Computed values

## adsorbate-free Co(0001), surface Co atom (bonded to H and 9 Co; level with the adsorbate-free surface's top heavy atom; one of 2 alike) beside reacted MeSH (split into CH3S (on Co) and H (on Co)), at a coverage of 1.19/nm²
RPBE ΔSCF on r2SCAN+rVV10 geometries results
remark: its lab check passed, but had no case like this; its calibration, in a metal, may not carry over; other products may be lower; about the mean of a spin-split line
Co 2p3/2 binding energy (referenced to the Fermi level, calibrated to one measured line): 778.16 eV